{"formula": "Ba3InCoO6", "sg": "R-3c, No. 167", "xc": "PBE+U", "maximum local spin moment [μB]": 0.000}